Computed values

orthorhombic intermetallic WRh (Pmma) was studied in DFT-r2SCAN, where its net magnetic moment μ equals 0.00 μB/atom.
trigonal As4GeSe7 (P-3m1) was studied in r²SCAN+rVV10, where its volume equals 22.9 Å³/atom.
Within r²SCAN+rVV10, monoclinic potassium copper titanium telluride (KCuTiTe3) (P2_1/m) is found to have a volume of 27.8 Å³/atom.
Within r²SCAN+D4, monoclinic AsSb3Te6 (P2_1/m) is found to have a volume of 34.0 Å³/atom.
Within DFT-r2SCAN, interstitial S (S_i) in orthorhombic GeHf3N (Cmcm) (remark: with one N atom pushed out of its site) is found to have a relaxation volume of one S interstitial of 22.2 Å3.
monoclinic platinum silicide (Pt5Si2) (C2/c) was studied in DFT-r2SCAN, where its bulk modulus B0 equals 218 GPa.
Within DFT-r2SCAN, the (111) facet of monoclinic gold scandium tungsten oxide (AuScW2O8) (P2/c) is found to have a γ_surf of 0.44 J/m2.
monoclinic zirconium molybdenum carbide (Zr2Mo2C3) (C2/m) was studied in DFT-PBEsol, where its volume equals 12.8 Å³/atom.
trigonal Bi2S6Sr5Te2 (P-3m1) was studied in the single-layer tool (HSE06, on r²SCAN+rVV10's structure), where its free-standing single-layer band gap calculated with the HSE06 hybrid functional equals 2.13 eV.
Within DFT-r2SCAN, interstitial O (O_i) in monoclinic intermetallic CaAu3Ga3 (P2_1/m) is found to have a relaxation volume of one O interstitial of 13.4 Å3 and a net cell magnetic moment change ΔM for one added O atom of 0.00 μB.
The (0001) surface of Bi2Sn3Te6 (R-3m) was studied in DFT-r2SCAN, where its ionization energy equals 4.85 eV.
Co substituting for Cd (Co_Cd) in monoclinic cadmium zinc telluride (Cd2ZnTe3) (Cc) was studied in the study of a defect (r²SCAN+rVV10, against HSE06's band edges), where its mid-gap defect formation energy in the most favourable chemical-potential limit equals 0.47 eV and its defect formation energy at mid-gap on the lowest-energy site under the most favorable growth conditions equals 0.47 eV.
orthorhombic barium aluminum phosphide (Ba3AlP3) (Cmce) was studied in DD-r²SCANH with spin-orbit coupling, where its minimum direct energy gap less the fundamental gap with the dielectric-dependent hybrid DD-r²SCANH equals 0.06 eV.
CaZnOS (P63mc) was studied in a fit to the RPA's screening (on r²SCAN's bands), where its reciprocal screening length equals 1.32 Å⁻¹.
hexagonal C2Lu3Sb (P6_3/mmc) was studied in DFT-r2SCAN, where its bulk modulus B0 equals 97 GPa.
Within r²SCAN+rVV10, a neutral Cu vacancy in CuZn2GaS4 (I-42m) (Cu-rich) is found to have an energy of formation of 0.94 eV.
Within a hydrogen-like model (on r²SCAN's band mass), Cl substituting for S (Cl_S) in monoclinic magnesium cadmium sulfide (Mg5CdS6) (C2/m) (remark: a hydrogen-like estimate) is found to have a deepest defect transition level measured from the nearer of the VBM and CBM (HSE06) of 0.02 eV and a HSE06 dopant donor ionization energy EC − ED of 0.02 eV.
Within DFT-r2SCAN, tetragonal intermetallic MnAl3 (I4/mmm) is found to have a net transport spin polarization along the majority-spin direction of 0.00 %, a min. plasma freq. over all directions of 3.36 eV, a highest Drude plasma frequency along any direction of 4.28 eV, a resistivity–mean free path product of 15.6 10⁻¹⁶ Ω m², a best-axis ρλ product of 13.9 10⁻¹⁶ Ω m² and a resistivity × electron MFP, worst axis of 21.0 10⁻¹⁶ Ω m².
The (01-12) surface of Hf3C2O (P-3m1) (slab: large) was studied in DFT-r2SCAN, where its ΔE_F* (r2SCAN) equals -3.10 eV.
tetragonal OPoSr2 (P4/nmm) was studied in G0W0 with spin-orbit coupling, where its calculated VBM–CBM gap equals 2.75 eV.
Within DFT-r2SCAN, tetragonal intermetallic Pd3Ag(116) (I4/mmm) is found to have an E_vac − EF of 4.92 eV.
rhombohedral nickel vanadium fluoride (NiVF6) (R-3) was studied in r²SCAN+rVV10, where its net magnetic moment μ equals 0.00 μB/atom.
Within DFT-r2SCAN, La2Pd5Cu5 (Pmmm) is found to have a heat of formation of -0.50 eV per atom.
Within r²SCAN+U, a neutral Fe vacancy defect (Vac_Fe) in monoclinic Fe2O5Te (P2_1/c) is found to have a M_tot(with vacancy) − M_tot(pristine) of 4 μB.